{"compound": "TaCoNi₆", "space_group": "P4/mmm, No. 123", "method": "r²SCAN+SOC", "MAE per unit volume [MJ/m³]": -0.70, "magnetic anisotropy energy (MAE) [meV per magnetic atom]": -0.39}
{"compound": "Al₄CON₂", "space_group": "I4̄2m, No. 121", "method": "r²SCAN", "remark": "signs depend on the cell's orientation", "ionic part of the EO coefficient r41 [pm/V]": -0.73, "ionic part of the EO coefficient r63 [pm/V]": -0.71}
{"compound": "ZnAlON", "space_group": "Pmc2₁, No. 26", "method": "r²SCAN with HSE06 band edges", "n-type doping limit below the CBM [eV]": 0.71}
{"compound": "β-Ga₂O₃", "space_group": "C2/m, No. 12", "system": "Va_O–Va_O", "method": "HSE06", "association energy for Va_O⁰ + Va_O²⁺ ⇌ (Va_O-Va_O)²⁺ (isolated defects minus complex) [eV]": 0.50, "association energy for Va_O⁰ + Va_O⁰ ⇌ (Va_O-Va_O)⁰ (isolated defects minus complex) [eV]": 0.14}
{"compound": "SnMoO₄", "space_group": "I4₁md, No. 109", "method": "r²SCAN", "one-dimensional rms displacement of Sn atoms at 298 K [Å]": 0.054, "one-dimensional rms displacement of Mo atoms at 298 K [Å]": 0.052, "one-dimensional rms displacement of O atoms at 298 K [Å]": 0.072}
{"compound": "Fe₂SiO₄", "space_group": "R3̄, No. 148", "system": "at 600 K", "method": "r²SCAN+U", "lattice thermal conductivity κL [W/m·K]": 4.9, "lattice contribution to thermal conductivity in the isotopically pure limit [W/m·K]": 4.9, "lattice thermal conductivity including grain-boundary scattering (100 nm grains) [W/m·K]": 4.2, "lattice thermal diffusivity [mm²/s]": 1.3, "heat-capacity-weighted relative anharmonic linewidth (% of phonon frequency)": 3.5, "third- to second-order force ratio F3/F2 in percent at classical thermal displacements": 21}
{"compound": "CoAu₂InO₆", "space_group": "C2/c, No. 15", "system": "197Au Mössbauer resonance", "method": "r²SCAN", "quadrupolar splitting for Au [mm/s]": 1.08, "principal EFG component Vzz at the Au site [×10²¹ V/m²]": 9.53, "asymmetry parameter η of the Au EFG tensor": 0.65}
{"compound": "YIrC", "space_group": "P4₂/mmc, No. 131", "method": "r²SCAN", "principal EFG component Vzz at the Ir site [×10²¹ V/m²]": -73.9, "asymmetry parameter η of the Ir EFG tensor": 0.15, "magnitude of e²qQ/h at the Ir site [MHz]": 1459, "highest Ir NQR frequency [MHz]": 732}